| Formula | Symmetry | System | Theory | Remark | Density of states within about 0.4 eV of the Fermi level [states/eV per atom] |
|---|---|---|---|---|---|
| ZrTi2Se6 | - | sheet | DFT-PBEsol | doubtful | 0.229 |
| HfZrTiN3 | P3m1 | - | DFT-PBEsol | - | 0.337 |
| HfNi2Si2 | I4/mmm | - | PW91 | - | 0.526 |
| MoRh | R-3m | under -1% of biaxial strain in the (0001) plane ({111} on the underlying cubic axes) | DFT (r2SCAN) | - | 0.904 |